Calculated properties

## Cu<sub>4</sub>ScGa<sub>3</sub>O<sub>8</sub> (P-3m1, No. 164)
PBEsol+U results
average electron effective mass: 0.46 m_0

## TiO<sub>2</sub> (Pnma, No. 62)
r²SCAN results
average electron effective mass: 2.28 m_0
experimental value: TiO2 (anatase, I41/amd): electron mass = 1 m_e (smallest effective mass, slightly oxygen-deficient)

## paraelectric LiNbO<sub>3</sub>, pressurized to 16 GPa
PBE+D2 results
average electron effective mass: 0.63 m_0

## Sr<sub>2</sub>PbTi<sub>3</sub>O<sub>9</sub> (P4/mmm, No. 123)
TPSS results
average electron effective mass: 0.61 m_0

## Ga<sub>8</sub>PAs<sub>6</sub>Sb (Pmm2, No. 25), (001) biaxial strain, ε = +2%
GGA-PBEsol results
remark: doubtful: the gap is so narrow that the bands may be inverted
average electron effective mass: 0.02 m_0

## Ca<sub>2</sub>LaNbO<sub>6</sub> (Pmm2, No. 25)
GGA-PBEsol results
average electron effective mass: 0.63 m_0

## SrAl2HfO6 (R32)
r²SCAN results
average electron effective mass: 0.72 m_0

## ZrSnS4, sheet
GGA-PBE results
average electron effective mass: 0.38 m_0